DFT results

r²SCAN gives ThAm2O6 in P-3m1 an electron occupation of the 5f subshell per americium atom of 5.9, a band center ε_5f − EF of occupied Am states of -1.38 eV, an electron occupation of the 2p subshell per oxygen atom of 4.7 and a band center ε_2p − EF of occupied O states of -3.18 eV. r²SCAN gives V4GaSnC2 in P-6m2 an electron occupation of the 5s subshell per tin atom of 1.4, a band center ε_5s − EF of occupied Sn states of -8.30 eV, an electron occupation of the 5p subshell per tin atom of 2.8, an electron occupation of the 2p subshell per carbon atom of 3.3 and a band center ε_2p − EF of occupied C states of -4.62 eV.